Computed values

[DFT (r2SCAN)] monoclinic Zr2TiO6 (space group P21/c), (102)-oriented surface: surface energy = 1.17 J/m²
[DFT (r2SCAN)] LT-TiPtGe: shear modulus = 67 GPa, Young's modulus = 178 GPa
[DFT (r2SCAN)] orthorhombic Ca3Pt4ZnAl6 (space group Immm), (010)-oriented surface (remark: on the Ca3Zn side of (010), with the saddle 0.19 eV below the gas): barrier to splitting gaseous N2 in r2SCAN = 0.00 eV
[DFT-PBEsol] orthorhombic LiPr2Ir2 (space group Immm), neutral praseodymium vacancy (remark: 4f moments left out): change of the net moment by a vacancy = 0.00 μB